Calculated properties

LAK run on BeMgSi2As4 (space group I-4, No. 82), (001) in-plane biaxial strain of -1% finished: computed smallest direct gap = 1.822 eV